Calculated properties

a 6-atom Sn cluster on α-cristobalite SiO2(101) with 2.4 OSiMe3 and 2.4 OH per nm², unreacted with the surface by r2SCAN+rVV10 (remark: this method missed its lab check; may include a change of the surface itself; the flat form isn't level) -> relative energy of the upright or heaped isomer with respect to the flat-lying isomer -1.59 eV